[DFT (PBEsol)] calcium nitride chloride (space group R-3m), strained +1.5% in shear between [1-100] and [11-20] (remark: doubtful): electron effective mass = 0.57 m_0